Computed values

When YLaAg4 (space group F-43m, No. 216) is calculated with rSCAN, the density of states within about 0.2 eV of the Fermi level is 0.970 states/eV per atom. When V5Mo (space group P-3m1) (-1.2% biaxial strain in the (0001) plane) is calculated with OFR2, the density of states within about 0.2 eV of the Fermi level is 1.456 states/eV per atom, the energy relative to the unstrained cell is 2.162 meV/atom and the mean in-plane stress, positive in tension is -1.931 GPa. We ran LDA on MoTi (space group Amm2, No. 38) and found that its density of states within about 0.2 eV of the Fermi level is 1.175 states/eV per atom. When ZnTi4 (space group I4/mmm, No. 139) ((100) biaxial strain, ε = +2.4%) is calculated with r2SCAN+D3(BJ)-ATM, the density of states within about 0.2 eV of the Fermi level is 1.167 states/eV per atom, the energy relative to the unstrained cell is 11.20 meV/atom and the mean in-plane stress, positive in tension is 4.636 GPa. When Ru3FeCo4 (space group Im-3m, No. 229) is calculated with LDA, the density of states within about 0.2 eV of the Fermi level is 2.134 states/eV per atom, the spin polarisation near the Fermi level is -29.98 % and the largest spin moment on one atom is 2.287 μB. When Cd2Ir3Zr2 (space group R-3m, No. 166) is calculated with optB88-vdW, the density of states within about 0.2 eV of the Fermi level is 0.499 states/eV per atom. When MgLu2IrO6 (space group R-3) (on the lattice of MgLu2CoO6) is calculated with r²SCAN, the density of states within about 0.2 eV of the Fermi level is 0.394 states/eV per atom, the spin polarisation near the Fermi level is -85.39 % and the largest spin moment on one atom is 0.492 μB. We ran WC on HfCaP (space group P4/nmm, No. 129) and found that its density of states within about 0.2 eV of the Fermi level is 0.351 states/eV per atom. We ran BLYP on Mo2Ta2CN (space group Pm, No. 6) and found that its density of states within about 0.2 eV of the Fermi level is 0.451 states/eV per atom. When half-Heusler MgAuSn (space group F-43m) is calculated with PBEsol, the density of states within about 0.2 eV of the Fermi level is 0.343 states/eV per atom, the mean Fermi velocity is 10.01 10⁵ m/s, the Drude plasma energy (mean over directions) is 6.613 eV and the resistivity times mean free path, ρλ (mean over directions) is 12.10 10⁻¹⁶ Ω m². We ran r²SCAN on GaHf3N2 (space group Immm, No. 71) and found that its density of states within about 0.2 eV of the Fermi level is 0.267 states/eV per atom. We ran PBEsol on ZnNiSi (space group Pmmm, No. 47) and found that its density of states within about 0.2 eV of the Fermi level is 0.422 states/eV per atom, its mean Fermi velocity is 6.470 10⁵ m/s, its shear modulus (Hill average) is 57.98 GPa, its Young's modulus (Hill average) is 152.5 GPa, its Poisson's ratio (Hill average) is 0.315 and its longitudinal speed of sound in a polycrystal is 5.911 km/s. We ran HSE06 on Zr2PdN (space group R-3m) (on the lattice of Ti2PdN) and found that its density of states within about 0.2 eV of the Fermi level is 0.395 states/eV per atom and its mean Fermi velocity is 4.560 10⁵ m/s. When GaAlNSb (space group P3m1) is calculated with r2SCAN-L, the density of states within about 0.2 eV of the Fermi level is 0.259 states/eV per atom. When Fe2BaC2 (space group I4/mmm, No. 139) (+3% (001) biaxial strain, out-of-plane dimension fixed) is calculated with MN12-SX, the density of states within about 0.2 eV of the Fermi level is 0.185 states/eV per atom. We ran r²SCAN on RhKF6 (space group R-3, No. 148) (pressurized to 20 GPa) and found that its density of states within about 0.2 eV of the Fermi level is 0.540 states/eV per atom, its spin polarisation near the Fermi level is -100 % and its largest spin moment on one atom is 1.044 μB. We ran r²SCAN on Ni2RuW (space group P4/mmm, No. 123) and found that its density of states within about 0.2 eV of the Fermi level is 0.670 states/eV per atom, its mean Fermi velocity is 2.966 10⁵ m/s, its Drude plasma energy (mean over directions) is 4.291 eV, its Drude plasma energy (in the basal plane) is 4.215 eV, its Drude plasma energy (along c) is 4.440 eV and its resistivity times mean free path, ρλ (mean over directions) is 11.39 10⁻¹⁶ Ω m². We ran HSE06 on AlAu5 (space group P4/mmm, No. 123) (remark: doubtful: it relaxed to a cell whose proportions differ from the given one's by over 8%) and found that its density of states within about 0.2 eV of the Fermi level is 0.236 states/eV per atom. We ran r2SCAN+rVV10 on Nb2SrBaO6 (space group Fm-3m, No. 225) (pressurized to 7.5 GPa) and found that its density of states within about 0.2 eV of the Fermi level is 0.228 states/eV per atom. When AlAg (space group Cmcm, No. 63) is calculated with HISS+SOC, the density of states within about 0.2 eV of the Fermi level is 0.208 states/eV per atom. When MgAuCaSi2 (space group I-4m2, No. 119) is calculated with MS-PBEl, the density of states within about 0.2 eV of the Fermi level is 0.214 states/eV per atom. When GaBa (space group Imma, No. 74) is calculated with SCAN, the density of states within about 0.2 eV of the Fermi level is 0.636 states/eV per atom and the mean Fermi velocity is 4.343 10⁵ m/s. When Al3Pt (space group Pmmn, No. 59) is calculated with rSCAN, the density of states within about 0.2 eV of the Fermi level is 0.389 states/eV per atom. When AgAu2Al (space group P63/mmc) is calculated with PBEsol, the density of states within about 0.2 eV of the Fermi level is 0.334 states/eV per atom, the shear modulus (Hill average) is 33.85 GPa, the Young's modulus (Hill average) is 93.45 GPa, the elastic constant C11 is 178.2 GPa, the elastic constant C12 is 120.3 GPa and the elastic constant C13 is 102.0 GPa. When NiRhTi2 (space group P4/mmm, No. 123) (lattice fixed to that of Sc2RhNi) is calculated with PBEsol, the density of states within about 0.2 eV of the Fermi level is 1.545 states/eV per atom and the mean Fermi velocity is 2.480 10⁵ m/s. When CoRuScP2 (space group I-4m2, No. 119) is calculated with AM05, the density of states within about 0.2 eV of the Fermi level is 0.447 states/eV per atom. When AuCuBa2 (space group P63/mmc, No. 194) is calculated with PBEsol, the density of states within about 0.2 eV of the Fermi level is 0.661 states/eV per atom. When ZnPd3 (space group Pm-3m, No. 221) ((001) biaxial strain, ε = -0.75%) is calculated with PBEsol, the density of states within about 0.2 eV of the Fermi level is 1.014 states/eV per atom, the mean Fermi velocity is 3.637 10⁵ m/s, the energy relative to the unstrained cell is 0.647 meV/atom and the mean in-plane stress, positive in tension is -0.975 GPa. When GaW4GeC2 (space group P-6m2, No. 187) is calculated with r²SCAN, the density of states within about 0.2 eV of the Fermi level is 0.442 states/eV per atom. When PtRu3Sc2 (space group R-3m, No. 166) is calculated with WC, the density of states within about 0.2 eV of the Fermi level is 0.751 states/eV per atom. We ran HISS+SOC on TiHfGe4 (space group Amm2, No. 38) and found that its density of states within about 0.2 eV of the Fermi level is 0.204 states/eV per atom. When VTiGe (space group P4/nmm, No. 129) (shear strain of +2.4% between the [001] and [110] directions) is calculated with LDA, the density of states within about 0.2 eV of the Fermi level is 0.567 states/eV per atom.